Co2RuSi (Fm-3m) / DFT (r2SCAN) / density of electronic states g(E) within roughly 0.2 eV on either side of the Fermi level 0.502 states/eV per atom / ⟨vF⟩ 5.150 10⁵ m/s / electron spin polarization in an energy window around EF -27.43 % / maximum site-projected spin moment 1.704 Bohr magnetons
Mo4FeNiB4 (#12) / WC (remark: doubtful: it includes the strain energy of another functional's geometry) / ΔHf -0.52 eV atom⁻¹
ThCr2Si2-type LaNi2As2 / rev-vdW-DF2 / calculated bandgap energy 0.00 eV
HgSiN2 (#187) / vdW-DF / atomic volume 15.7 Å^3/atom
Ge3Si3N8 (#146) / PET-OMAD-S (machine-learned potential) / wavenumber of the lowest-lying optical phonon at the Brillouin zone centre (negative if imaginary) 165.2 cm⁻¹
SiO2 (C2/c) / PBE+D3(BJ) (remark: doubtful) / harmonic average of the effective mass of holes over crystal directions 2.580 m₀
NbSe2, sheet, +2.4% biaxial strain in its plane / DFT (PBE) / density of electronic states g(E) within roughly 0.2 eV on either side of the Fermi level 0.969 states/eV per atom / E_strain 14.80 meV atom⁻¹ / mean in-plane stress (σxx + σyy)/2 (negative in compression) 2.615 N/m
TiNbCN (Cm), -0.75% biaxial strain in the (001) plane / PET-MAD-S 1.6 (machine-learned potential) / E_strain 1.717 meV atom⁻¹ / mean in-plane stress (negative in compression) -3.505 GPa
La2CoAlO6 (#123) / DFT (PBE) / net magnetic moment μ 0.02 μB per atom
ZrMoO2 (#174) / DFT (r2SCAN) / calculated bandgap energy 0.00 eV
Zr3TiO8 (#38) / DFT (PBE) / largest O–ligand distance in the first coordination shell 2.091 Å
CSi3 (#160) / PET-OMat-S (machine-learned potential) / wavenumber of the lowest-lying optical phonon at the Brillouin zone centre (negative if imaginary) 153.5 cm⁻¹